Calculated properties

1. the reaction Cu(dmap)2* → Cu(CH3N(CH3)CH2C(CH3)O)(dmap)* + H* on Al-terminated θ-CuAl2(001) precovered with 16.4 H per nm², 1.83 nm² cell, dmap: 1-dimethylamino-2-propoxide: harmonic transition-state theory on RPBE//rev-vdW-DF2 (remark: the surface itself rearranges; a bond is so stretched that an adsorbate may be little more than its pieces; the layer rearranges into a higher form than its reference, and a lower one may exist; an adsorbed state may be short-lived; it may split as it lands; the saddle has no imaginary mode on a rigid slab; may include a further rebuilding of the surface; may be too fast, as any rise to the separated fragments isn't counted) log10 of the forward rate coefficient in s⁻¹ at 200 °C -7.6, log10 of the forward rate coefficient in s⁻¹ at 300 °C -4.0, log10 of the forward rate coefficient in s⁻¹ at 400 °C -1.5
2. Co_5 cluster on the clean RuAl(110) surface, energetically preferred 3D or upright adsorption geometry: GGA-PBEsol shortest intracluster Co–Co distance 2.28 Å, shortest bond length to surface Al 2.36 Å, Σq_Bader over the cluster atoms -0.72 e, cluster net spin magnetic moment from Hirshfeld analysis 9.3 μ_B, cluster–support adhesion energy, E_adh (gas-phase cluster fixed in the adsorbed geometry as reference, positive for binding) 11.19 eV
3. hydrogen interstitial (H_i) in amorphous In-Ge oxide with In:Ge = 5:1, number of atoms: 155, sample index: 3: HSE06 (remark: a learned potential made the glass; the activation energy is too high, to judge by measurements on In-Ga-Zn oxides) long-range migration barrier from the lowest-energy site, charge state +1 1.24 eV
4. individual antimony atom adsorbed on Si(111) whose outermost atoms are each terminated by one hydrogen atom: r²SCAN+rVV10 (remark: not checked against measurements; it has partly or wholly broken a bond of the surface) adsorption energy relative to the free atom (negative = bound) -1.489 eV
5. bare monoclinic HfO2(-111), C atom (in C2F3O2; bonded to 3 F and C) of reacted CF3COOH (split into C2F3O2 (on Hf) and H (on O)), coverage 0.76 per nm²: r²SCAN on r²SCAN+rVV10 geometries (remark: other products may be lower) ground-state QTAIM charge of C 1.90 e, C Bader charge (core-hole state, incl. hole charge) 0.94 e, increase in the adsorbate's Bader electron population with the core hole (an overestimate of the charge transfer) 0.15
6. amorphous In-Ga-Zn oxide (In:Ga:Zn = 1:1:4), O atom (bonded to 2 In, 1 Ga and 1 Zn; 3.40 Å from the defect) at interstitial H (charge +1; as a hydroxyl; nearest metals Zn at 2.4 Å, In at 2.5 Å, Zn at 2.5 Å, In at 2.6 Å and Zn at 2.7 Å): r²SCAN (remark: such values missed their lab check; a learned potential made the glass; includes a lasting rearrangement of the glass; the sign means little, as η is near 1) C_Q (e²qQ/h) of ¹⁷O 1.41 MHz, asymmetry parameter of the nuclear quadrupole interaction 0.98
7. O vacancy with added NH near the interface of HfO2/SiO2 on Si(001) (model 2), 0.0 Å into the silicon from its upper (001) interface with SiO2 (interface 1): HSE06 (remark: one site in one model; the passivant doesn't stay bonded at the defect) net spin magnetic moment in charge state -2 0.00 μ_B
8. wurtzite-phase Zn0.67Mg0.33O (0001) layer between two grounded V-terminated VN (111) contacts, single-domain film of 8 cation layers, zigzag-chain ordering of the minority cation, NaCl-type VN coherently strained to the film: PBEsol with a finer k-mesh on r²SCAN+rVV10 geometries (remark: the same calculation in r2SCAN+rVV10 missed its lab check; an electrode reconstructed; an interface reacted; carriers spilled into the film in r2SCAN+rVV10, so barriers and fields reflect a pinned band edge, not the interface; includes any change in the interface's bonding) ΔΦB for electrons (P away from electrode − P toward electrode) -1.24 eV
9. amorphous In-Zn oxide (In:Zn = 2:1), In atom (bonded to 5 O at 2.02 to 2.19 Å), defect-free, quenched sample 6: r²SCAN with semicore states (remark: such values missed their lab check, which had only other elements; a learned potential made the glass; the sign means little, as η is near 1) ¹¹⁵In quadrupolar coupling constant C_Q 216 MHz
10. amorphous InGaZnO4 with 6.9 OH/nm², band of the bend of OH bonded to Ga (the lower in wavenumber of 2 such; one mode per cell) at the reacting site before the step O-H* + TiCl4 → O-TiCl3* + HCl, cell covering 1.2 square nanometres: GGA-PBEsol (remark: not checked against measurements; one small patch, and a learned potential made the glass; rough, from few k-points) infrared intensity per cell, sum of the two in-plane polarizations 80 km/mol
11. bixbyite In2O3 (Ia-3, no. 206), Mg_In–Mo_In pair, charge +1, spin 1/2, on the In site with 6 O at a mean 2.18 Å and the In site with 6 O at a mean 2.19 Å, about C1 symmetry, nucleus: In with 6 O at 2.12 to 2.27 Å, 3.4 Å from the atom with the most spin: HSE06 (remark: the isotropic part lacks core polarization) ¹¹⁵In HFC tensor principal value closest to zero 193 MHz, intermediate-magnitude principal value of the ¹¹⁵In hyperfine tensor 193 MHz, A(¹¹⁵In) principal value (largest in magnitude) 207 MHz
12. gas-phase dissociation ScH(tBu)2 → Sc(tBu)2 + H: ωB97M-V//ωB97X-D3(BJ) (remark: not checked against measurements) 0 K bond dissociation energy 3.32 eV
13. monoclinic ZrO2 (P21/c, no. 14), Ta_Zr–V_Zr pair, charge -3, atom: O with 1 Ta at 1.89 Å and 1 Zr at 2.00 Å, 1.9 Å from the defect: r²SCAN O Bader charge q (ground state) -1.14 e, change in O Bader charge relative to the perfect crystal 0.16 e
14. α-Al2O3 (R-3c, no. 167), Cl_O–F_O pair, charge +1, spin 1/2, about C1 symmetry, nucleus: Al with 5 O at 1.80 to 2.20 Å, with the most spin: DD-PBE0 on HSE06 geometries (remark: this charge is never the stable one) ²⁷Al CQ -5.88 MHz, integrated spin magnetization in the atom's Voronoi volume 0.242 electrons
15. amorphous 2:3:1 indium-gallium-zinc oxide, O atom (bonded to 3 In and 1 Zn; to 2 In and 1 Zn without the defect; 3.15 Å from the defect) at interstitial H (charge -1; as H on metal; nearest metals In at 2.0 Å, In at 2.0 Å, Ga at 2.6 Å, Zn at 3.2 Å and In at 3.3 Å): HSE06 on r²SCAN geometries (remark: such values missed their lab check; a learned potential made the glass; usually not the lowest form at this charge) C_Q (e²qQ/h) of ¹⁷O 2.96 MHz
16. amorphous In-Zn oxide (In:Zn = 1:5), O atom (bonded to 4 Zn; 2.58 Å from the defect) at an O vacancy holding two H (charge +2; as one H on metal and a hydroxyl; the missing O was bonded to 4 Zn; nearest metals Zn at 1.9 Å, Zn at 2.0 Å, Zn at 2.2 Å, Zn at 2.4 Å and Zn at 2.7 Å): LAK on r²SCAN geometries (remark: such values missed their lab check; a learned potential made the glass) C_Q (e²qQ/h) of ¹⁷O -2.91 MHz
17. gas-phase addition WO2Cl2 + SiCl(CH3)3 → WO(Si(CH3)3(O))Cl3: transition-state theory with Eckart tunneling on PBE0-D3(BJ)//ωB97X-D3(BJ) (remark: not checked against measurements; may be far slower at low pressure) log₁₀ of the second-order rate constant (cm³ molecule⁻¹ s⁻¹) in the infinite-pressure limit at 100 °C -24.2, log₁₀ of the second-order rate constant (cm³ molecule⁻¹ s⁻¹) in the infinite-pressure limit at 200 °C -22.4, log₁₀ of the second-order rate constant (cm³ molecule⁻¹ s⁻¹) in the infinite-pressure limit at 300 °C -21.2, log₁₀ of the second-order rate constant (cm³ molecule⁻¹ s⁻¹) in the infinite-pressure limit at 400 °C -20.3
18. Sn–O bond cleavage by HF in the tin silicate cluster model SnF3-OSi(OH)3 in aqueous solution, 3 extra explicit H2O, [etchant] = 1 M, incoming ligand coordinates to the metal first: PBE0-D3(BJ)/SMD//B3LYP-D4 (remark: this method missed its lab check; includes the metal's uptake of water; the metal may hold too few waters; forms with a further bridge, which can be much lower, were left out) reactant-complex free energy at 25 °C, referenced to the free reactants -99.4 kJ mol⁻¹, Gibbs energy of activation Δ‡G for TS1 measured from the isolated reactants (formation of the Sn-F bond, 25 °C) -45.5 kJ mol⁻¹, G_rel of the 1st intermediate (intact bond, new metal-bound group other than H2O, T = 25 °C, referenced to separated reactants) -111.7 kJ mol⁻¹, relative Gibbs energy of TS2 (hydrogen transfer, 25 °C, separated reactants as zero) -106.8 kJ mol⁻¹, ΔG(IM2) relative to isolated reactants (bond unbroken, new metal-bound group other than H₂O, T = 25 °C) -115.7 kJ mol⁻¹, ΔG(TS3, Sn–O cleavage) vs. separated reactants at 25 °C -55.3 kJ mol⁻¹
19. reaction Rh(acac)(CO)2(g) → Rh(s) + CH2C(OH)CHCO(g) + 1/2 C2H2(g) + 2 CO(g) + H2(g), acac: acetylacetonate: RPBE//rev-vdW-DF2 (remark: this method missed its lab check, putting depositions too far uphill) electronic energy change of the reaction, ΔE 4.81 eV, ΔG at 200 °C with each gas at 1 bar 1.93 eV, ΔG at 300 °C with each gas at 1 bar 1.41 eV, ΔG at 400 °C with each gas at 1 bar 0.90 eV
20. OsAl (Pm-3m, no. 221), unsupported 2.97-nm-thick nanosheet with (110) faces, made, 14-layer slab at 300 K, current in the [1-10] direction: PBEsol + non-self-consistent spin-orbit coupling on rescaled r²SCAN geometries (remark: not checked against measurements) width-normalised Sharvin conductance GSh/W 32.0 G₀/nm, ballistic conductance per unit area 0.836 ×10¹⁵ S/m², (G_bal/A)/(G_bal/A)_bulk 0.669, bulk-normalized conductivity (CRTA, same τ as bulk) 0.529
21. Zn-substituted wurtzite BeO (25% cation-site substitution), zero external stress, random alloy modelled by one Be36Zn12O48 SQS: HSE06 (remark: not checked against measurements) thickness coupling coefficient kt² 0.9 %
22. IrCl(CO)3···(CH3)2NNH2 reactant complex on the gas-phase protonolysis pathway to Ir(CH3N(CH3)NH)(CO)3 + HCl, calculated as a singlet: ωB97X-D3(BJ) d(H–Cl) for the bond formed by the reaction 2.41 Å, hydrogen-chlorine bond order from Mayer analysis for the bond that the reaction forms 0.07
23. SiHOC(CH3)(CHC(CH3)(O))(a) → SiOC(CH3)(CHC(CH3)(O))(a) + H(a) on CoSi2 (110) with Co/Si termination: r²SCAN+rVV10//rev-vdW-DF2 (remark: the same calculation in rev-vdW-DF2 missed its lab check) forward barrier Ea,fwd, referenced to the adsorbed reactant 0.64 eV
24. amorphous GeO2, reaction Ge-O + CH3OH → Ge-OCH3 + H-O of one molecule with one Ge-O bond, at one 1.77 Å bond picked for a low transition state, with the attacked Ge bonded to 4 O, and the leaving O to 2 Ge at an angle of 124° to the bond, at the transition state: r²SCAN+rVV10 (remark: a learned potential made the glass) magnitude of the imaginary frequency with all other glass atoms fixed 620 cm-1, leaving-group distance d(Ge–O_lg) at the attacked Ge 2.13 Å, distance between the attacked Ge and the O of the molecule 1.88 Å, separation between the incoming molecule's O and the transferred H 1.19 Å, r(leaving O···transferred H) 1.23 Å